compound; space group; case; method; remark; result
Rh3W; P63/mmc; -; r2SCAN + Boltzmann transport with electron-phonon scattering; this method missed its lab check on Hall coefficients for a constant mean free path; "low-field Hall coefficient R0 for H ∥ a at T = 295 K 4.70 ×10⁻¹⁰ m³/C; ordinary weak-field Hall coefficient at 295 K with the field along the c axis (negative for electron-like carriers) 9.90 ×10⁻¹⁰ m³/C; ordinary RH at 295 K (low-field limit, directional average, negative if electron-like) 6.43 ×10⁻¹⁰ m³/C; μ_Hall (295 K, e-ph scattering only, from direction-averaged quantities) 30 cm²/(V s)"
amorphous SiO2 with 4.1 OH groups per square nanometer; -; reaction O-H* + SiMe2(NMe2)2 → O-SiMe2(NMe2)* + HNMe2 (first ligand exchange), 1.45 nm² surface cell; HSE06-D3(BJ)//r2SCAN+rVV10; "r2SCAN+rVV10 missed its lab check on barriers; a higher saddle may lie on the way; one patch of a glass that a learned potential made; the saddle covers only a later part of the step"; "reaction barrier referenced to the starting point of the path 0.67 eV; saddle-point energy relative to the separated reactants -0.68 eV"
amorphous InGaZnO4 generated with a cooling rate of 3 K/ps; -; "Ga atom (bonded to 4 O; 2.86 Å from the defect) at interstitial H (charge -1; as a hydroxyl; nearest metals Ga at 2.3 Å, Ga at 2.5 Å, In at 2.7 Å, In at 2.9 Å and Ga at 2.9 Å)"; r2SCAN; "such values missed their lab check; a learned potential made the glass; it may ionize in a larger cell; metals trap two of the electrons, and in HSE06 such forms are almost never as stable as charge +1; includes a lasting rearrangement of the glass"; "⁷¹Ga NMR quadrupolar coupling parameter C_Q 21.7 MHz; EFG asymmetry parameter η 0.37"
amorphous Al2O3 surface bearing 7.2 OH groups per nm²; -; "reaction O-H* + WCl5 → O-WCl4* + HCl at a full inhibitor layer of acetic acid (bound by AcOH + OH* → C2H3O2* + H2O; 5.4 per nm²), at a gas pressure of 10 Pa, in a 1.11 nm² simulation cell"; transition-state theory on rev-vdW-DF2//r2SCAN+rVV10; "not checked against measurements; a surface atom is drawn up, over an unknown barrier; an unconfirmed saddle; one patch of a glass that a learned potential made; other bonds change too; the reference layer relaxed to a lower form; the slab has a lower form; with estimated vibrations"; "log10 of net reaction events per site per second at 250 °C, disregarding competing reactions -17.8; log10 of net reaction events per site per second at 400 °C, disregarding competing reactions -14.0; log10 of net reaction events per site per second at 550 °C, disregarding competing reactions -11.5"
gas-phase ion-pair formation e⁻ + AlMe2(SMe) → AlMe2⁺ + SMe⁻ + e⁻; -; -; CCSD(T)//ωB97X-D3(BJ); not checked against measurements; thermochemical threshold at 0 K 8.34 eV
amorphous In-Zn-O with In:Zn = 1:1; -; "O atom (bonded to 4 In; 3.22 Å from the defect) at interstitial H (charge -1; as H on metal; nearest metals Zn at 1.6 Å, In at 1.9 Å, Zn at 2.4 Å, Zn at 2.7 Å and In at 2.8 Å)"; r2SCAN; "not checked against measurements; a learned potential made the glass; usually not the lowest form at this charge; without the cell's charged background, about 0.2 eV higher per unit of positive charge; with the core hole its sign may differ"; "O 1s binding energy shift without final-state effects, relative to the O average in the defect-free film 0.34 eV; initial-state O 1s core-level shift (CLS) from the same atom's binding energy in the pristine structure -0.20 eV"
isolated Cu adatom at an Sn-alloyed A-type step edge on Cu(111) (Sn in alternate edge sites); -; -; transition-state theory on PBEsol with r2SCAN+rVV10's prefactor; "the same calculation in r2SCAN+rVV10 missed its lab check on barriers; the adatom is metastable, as it's lower once it enters or rearranges the surface; the added element's arrangement is assumed; only a scale, as the barrier is under 3 kT"; "adatom jump rate per path on the terrace at 25 °C 1.5e+11 s⁻¹; adatom jump rate per path on the terrace at 100 °C 2.5e+11 s⁻¹; adatom jump rate per path on the terrace at 250 °C 4.5e+11 s⁻¹; adatom jump rate per path on the terrace at 400 °C 6.3e+11 s⁻¹"
wurtzite GaN with 8.33% Gd on the cation sublattice; -; (0001)-oriented film at -1% biaxial strain, single Ga44Gd4N48 special quasirandom structure; r2SCAN+rVV10; not checked against measurements; "a 3.203 Å; c-axis lattice constant 5.254 Å"